compound  system  functional  remark  result
V_N–O complex near the Si(001)/Si3N4 interface  2.1 angstroms inside the Si3N4 (amorphous) from interface 1  TASK  one site in one model; one charge is only metastable; the same calculation in HSE06 missed its lab check  +1/0 CTL with respect to the VBM of Si 1.30 eV
O vacancy near the interface of HfO2/SiO2 on Si(001) (model 2)  0.3 Å from the second SiO2/HfO2 interface, numbered 3, into amorphous HfO2, 3 Hf bonded  TASK  one site in one model; one charge is only metastable; the defect moves or rebonds away from this site; not converged with the cell's size; a lower structure may be missing; the same calculation in HSE06 missed its lab check  +2/+1 CTL with respect to the VBM of Si 3.15 eV
interstitial O near the Si(111)/SiO2 interface  2.9 Å inward from interface 1 in amorphous SiO2, bonded to 1 O + 1 Si at q = 0 and to 2 Si at q = -2  TASK  one site in one model; a metastable level in HSE06; the same calculation in HSE06 missed its lab check  0/-1 CTL with respect to the VBM of Si 0.09 eV